Simulation summary

Formula, Symmetry, Case, Theory, Electron affinity [eV]
Cd2SnSiP4, I-4, "(100) surface, 11.5 Å film", DFT-PBEsol, 4.2